Computed values

SevenNet-0 (machine-learned potential) run on BaTiO3 [C2/c], (001) surface, 11.9 Å film finished: surface energy = 0.5 J/m2
DFT-PBEsol run on orthorhombic FeNi5 [Amm2], neutral V_Fe center, 36-atom cell finished: density of states within about 0.4 eV of the Fermi level = 1.232 states/eV per atom, spin polarisation near the Fermi level = -59.20 %, net spin moment of the cell = 32.2 μB, largest spin moment on one atom = 2.821 μB
hybrid DFT (HSE06) run on Ba2ThCu2Se5 [C2/m], (010) surface, 8.4 Å film finished: theoretical smallest direct gap = 2.007 eV
MS2 run on orthorhombic N3NbTa2 [Amm2], O_N center (next to 6 Ta), 6.67% O finished: density of states within about 0.4 eV of the Fermi level = 0.098 states/eV per atom
DFT (LDA) run on CaH12O6Cl2 [P321], neutral O vacancy (4-fold site), 42-atom cell, from the pure elements (remark: doubtful: it includes the strain energy of another functional's geometry) finished: formation energy = 4.0 eV
DFT (r2SCAN) run on corundum-type V2O3 [R-3c], C substituting for O, 1 in 24 finished: lattice constant a = 4.973 Å, lattice constant c = 13.99 Å, mean distance from the doped site to its 4 nearest neighbours = 1.960 Å, change in volume per atom = -0.235 %
BEEF-vdW run on orthorhombic iron(II) selenate (FeSeO4) [Pmn2_1] (remark: not the ground state) finished: magnetic moment = 0.7 μB/atom
DFT-PBEsol run on cubic Cl6Fr2Ni [Fm-3m], neutral Cl_Ni center, 36-atom cell, from the pure elements finished: formation energy = 4.6 eV
rev-vdW-DF2 run on orthorhombic ordered In0.5Al0.5Se [Pnma] finished: volume = 27 Å³/atom
rev-vdW-DF2 run on monoclinic La4PPdSe2 [P2/m] finished: density of states within about 0.4 eV of the Fermi level = 0.675 states/eV per atom
hybrid DFT (HSE06) run on InGa4AsSb4 [Cm], neutral As-on-Sb antisite (site 3 of 4), 30-atom cell finished: theoretical widest gap near the Fermi level = 0.361 eV, theoretical gap between filled and empty levels = 0.361 eV
DFT-PBEsol run on α-stannous oxide [P4/nmm], B_Sn center, 1 in 16 (remark: doubtful: it includes the strain energy of another functional's geometry) finished: substitution energy = -0.1 eV
DFT-PBEsol run on tetragonal MoTa7 [P4/mmm] finished: density of states within about 0.4 eV of the Fermi level = 1.185 states/eV per atom
DFT-PBEsol run on In2LaPd, film with its surfaces parallel to the (001) planes, about 11 Å thick finished: work function = 3.9 eV
HISS run on orthorhombic AsGa2InSb2 [Imm2], (100) facet, 8.6 Å film finished: electron affinity = 3.8 eV
hybrid DFT (HSE06) run on rhombohedral Cr2Hf2N5Zr [R-3m] finished: largest spin moment on one atom = 2.482 μB
DFT (r2SCAN) run on hexagonal AlPt5 [P-62m], neutral V_Al center, 36-atom cell, Al-rich finished: formation energy = 3.8 eV
DFT (r2SCAN) run on tetragonal ordered BaIn0.5Ga3.5 [P-4m2], neutral Ba_Ga center (site 2 of 5), 30-atom cell finished: mean outward shift of the defect site's first shell of neighbours = 0.327 Å, largest shift of a host atom = 0.370 Å
DFT (r2SCAN) run on Au8Sb, film with its surfaces parallel to the (110) planes, about 13 Å thick, with Cu for the outermost Au finished: theoretical band gap = 0.0 eV
HSEsol run on monoclinic strontium stannate (SrSnO3) [P2_1/m] finished: theoretical widest gap near the Fermi level = 3.933 eV, theoretical gap between filled and empty levels = 3.933 eV [measured: SrSnO3 (Pnma): band gap = 4.0 eV (approximate value)]
DFT-PBEsol run on monoclinic Nb2O6Sc [P2_1/c], (010) facet, 9.5 Å film finished: theoretical smallest direct gap = 0.365 eV
DFT (r2SCAN) run on orthorhombic AlGeNi4 [Pmc2_1], Tl_Al center, 1 in 4 finished: substitution energy = 2.9 eV
DFT-PBEsol run on Ta6W5Al [Immm], (001) surface, 6.8 Å film finished: work function = 5.0 eV
hybrid DFT (HSE06) run on monoclinic Al5Cu3Ir2 [C2/m], neutral Al_Ir center, 30-atom cell finished: density of states within about 0.4 eV of the Fermi level = 0.220 states/eV per atom
r2SCAN+SOC run on tetragonal Nb2Pd9Pt [P4/mmm] finished: density of states within about 0.4 eV of the Fermi level = 0.489 states/eV per atom
DFT-PBEsol run on Cd2SnO4 [Pbam], Rh substituting for Cd, 1 in 8 (remark: doubtful: the moment doesn't fit the electron count, so bands are partly filled on this k-mesh) finished: net spin moment of the cell = 2.686 μB, largest spin moment on one atom = 1.796 μB
HSEsol run on orthorhombic MoNbS8V2 [Imm2] finished: largest spin moment on one atom = 1.154 μB
hybrid DFT (HSE06) run on tetragonal NiRhSb2Sr [P4/nmm], (100) facet, 4.5 Å film finished: theoretical band gap = 0.0 eV
HISS run on hexagonal Co3SiTi2 [P6_3/mmc], (10-10) facet, 4.1 Å film finished: theoretical band gap = 0.0 eV
MACE-MPA-0 (machine-learned potential) run on LaInAl [P31m], Ge substituting for In, 1 in 9 finished: substitution energy = -0.1 eV
DFT-PBEsol run on rhombohedral Co2Pd3 [R-3m], (10-11) facet, 4.6 Å film finished: work function = 5.1 eV
DFT-PBEsol run on monoclinic potassium dititanate (K2Ti2O5) [C2/m], N_O center (next to 1 Ti), 1 in 20 finished: substitution energy = 5.6 eV